{"formula": "tetragonal Zr4WZn3", "sg": "P4/mmm", "xc": "r2SCAN", "second-order elastic constant C11 [GPa]": 179, "second-order elastic constant C12 [GPa]": 102, "second-order elastic constant C13 [GPa]": 96.3, "second-order elastic constant C33 [GPa]": 147, "second-order elastic constant C44 [GPa]": 64.5, "second-order elastic constant C66 [GPa]": 69.9}
{"formula": "monoclinic Na3Mg2TaO6", "sg": "C2/m", "xc": "r2SCAN + spin-orbit coupling", "valence-band spin-splitting energy [meV]": 0.00, "VB spin-splitting coefficient α [eV Å]": 0.00, "spin splitting Δ_CB [meV]": 0.00, "k-linear conduction-band spin-splitting coefficient [eV Å]": 0.00}
{"formula": "triclinic In11Sb3O24", "sg": "P1", "xc": "r2SCAN", "convex hull distance ΔE_hull [meV atom⁻¹]": 18, "energy of cohesion [eV atom⁻¹]": 4.46, "volumetric mass density [g/cm3]": 7.17, "formation energy with SOC [eV atom⁻¹]": -1.767}
{"formula": "trigonal BaV2Cl6", "sg": "P-31m", "xc": "r2SCAN+U+rVV10", "m* of holes parallel to the (001) plane [m_e]": 15, "hole effective mass along the c axis [m_e]": 15}